Formula & Case & Method & Remark & ΔE per adsorbed HF with respect to the clean film (negative when adsorption is favored) [eV] \\
\hline
T-phase (P42/nmc) Hf$_{0.5}$Zr$_{0.5}$O$_2$ (110) film with 6 layers of metal ions and vacuum on both sides & indices in the a, b, c = 3.6, 3.6, 5.2 Å setting, Hf/Zr alternating plane by plane, after adsorption of 2 HF per side per 26 Å² cell & HSE06 on r²SCAN+rVV10 geometries & not checked against measurements; the bare film is only metastable; it may have no barrier to the lower form; only metastable & -2.252 \\